Within PET-OMAD-S (machine-learned potential), C1 Ge3 Si2 (I-4m2) is found to have an elastic stiffness coefficient c44 of 68.14 GPa, a Poisson's ratio (Hill) of 0.262, an empirically estimated Vickers hardness of 8.312 GPa, an aggregate compressional wave velocity VP of 6.205 km/s, a polycrystalline transverse sound velocity of 3.523 km/s and a θD from the mean sound velocity of 446.2 K.
Within rigid-ion Morse (force field), ordered Mg2Ge0.5Si0.5O4 (P3m1) is found to have an elastic stiffness coefficient c44 of 59.35 GPa, a Poisson's ratio (Hill) of 0.304, an aggregate compressional wave velocity VP of 7.094 km/s, a polycrystalline transverse sound velocity of 3.762 km/s and a θD from the mean sound velocity of 561.3 K.
Ca2MgNAs (P4/mmm) was studied in DFT-PBEsol, where its elastic stiffness coefficient c44 equals 63.77 GPa, its Poisson's ratio (Hill) equals 0.174, its aggregate compressional wave velocity VP equals 6.686 km/s, its polycrystalline transverse sound velocity equals 4.199 km/s and its θD from the mean sound velocity equals 517.4 K.
Within SevenNet-l3i5 (machine-learned potential), Ge4 S3 Se4 Sn3 (R3m) is found to have an elastic stiffness coefficient c44 of 17.05 GPa, a Poisson's ratio (Hill) of 0.327, an aggregate compressional wave velocity VP of 3.189 km/s, a polycrystalline transverse sound velocity of 1.616 km/s and a θD from the mean sound velocity of 185.3 K.